Computed values

transgranular (lattice) diffusion of Ge in fcc Ir
functional: RPBE
remark: the same calculation in r2SCAN missed its lab check
diffusion activation energy Q, including any defect formation: 3.30 eV